Computed values

r2SCAN+rVV10 gives a surface Si atom (bonded to 4 Ni and Si, and to C of the adsorbate; 0.2 Å above the adsorbate-free surface's top heavy atom) beside reacted AlEt3 (split into C4H10Al (on Ni) and C2H5 (on Si)) on bare NiSi (010) substrate (Pnma axes, b < a, c) (coverage 0.89 × 10¹⁴ cm⁻²) (remark: the thin slab distorts; the surface is metastable, as it has a lower form; other products may be lower) a shortest bond length Si-Ni of 2.32 Å, a longest bond length Si-Ni of 2.48 Å, a bond length Si-Si of 2.47 Å and a bond length Si-C (to the adsorbate) of 1.91 Å.